α-quartz SiO2(10-10) covered with vicinal silanols at a density of 7.6 nm⁻², band of the bend of OH bonded to Si (6 modes per cell) at the reacting site before the step O-H* + HfCl4 → O-HfCl3* + HCl, cell area 1.3 nm²
functional: PBEsol
remark: not checked against measurements
out-of-plane IR intensity per cell: 150 km/mol